Calculated properties

We ran r2SCAN+U on Cs3FeO4 (Imm2) and found that its hole mass (along b) is 13 m_e, its hole mass (along c) is 15 m_e and its hole mass (along a) is 28 m_e.
We ran r2SCAN+rVV10 on C15H11AgCl3N5O3 (P-1) and found that its elastic constant (C24) is 0.1 GPa, its elastic constant (C25) is -5.9 GPa, its elastic constant (C26) is 5.8 GPa, its elastic constant (C34) is 10.2 GPa, its elastic constant (C35) is -14.4 GPa and its elastic constant (C36) is -3.6 GPa.
When BaAu4Zn2 (I4/mmm, No. 139) is calculated with DFT (r2SCAN), the energy of formation is -0.42 eV/atom.
We ran DFT (r2SCAN) on Mg3Pt4Ga4 (Immm, No. 71) and found that its calculated band gap is 0.00 eV.
When ordered Rb1.5K0.5USe3 (C2/m, No. 12) is calculated with r2SCAN+rVV10, the energy of formation is -1.56 eV/atom.
When BaAu2BiP (P21/m) is calculated with r2SCAN+rVV10, the electrons per atom (filled shells, Bi 6p) is 3.6, the band centre from the Fermi level (filled shells, Bi 6p) is -2.65 eV, the electrons per atom (filled shells, P 3p) is 4.2 and the band centre from the Fermi level (filled shells, P 3p) is -3.50 eV.
We ran r2SCAN+rVV10 on C18H22N4O8 (P-1, No. 2) and found that its distance to the next valence band is 0.01 eV.
When K2PdBr2Cl2 (Cmmm, No. 65) is calculated with hybrid DFT (HSE06), the calculated band gap is 2.52 eV.